Task: estimate the GW (G0W0@LDA) result for monoclinic LiAsI4 in C2/m.
Answer: calculated energy band gap 2.49 eV

In experiments on unstrained TiAl3 (phase not stated), the band gap is 0 eV (metallic, no gap).
Q: What does LDA give for TiAl3 in I4/mmm (on the lattice of ZrAl3)?
A: The calculated energy band gap is 0.00 eV.

Task: estimate the revPBE result for orthorhombic RbOH in Cmcm (-2% biaxial strain in the (001) plane) (remark: doubtful: it relaxed to a cell whose proportions differ from the given one's by over 8%).
Answer: calculated energy band gap 2.86 eV

Q: What does HSEsol give for orthorhombic TiSi2O6 in C222?
A: The calculated energy band gap is 6.00 eV.

Task: estimate the RPBE result for monoclinic Ni4Pt3PdSi8 in Pm (at 20 GPa).
Answer: calculated energy band gap 0.00 eV

Task: estimate the r²SCAN result for K2AgSbI6 in Fm-3m.
Answer: calculated energy band gap 0.54 eV

Q: What does GGA-PBEsol give for orthorhombic Nb2AlScO8 in C222?
A: The calculated energy band gap is 1.89 eV.

Task: estimate the GGA-PBEsol result for orthorhombic FeMn5Si2 in Amm2 (remark: doubtful: it relaxed to a cell whose proportions differ from the given one's by over 8%).
Answer: calculated energy band gap 0.00 eV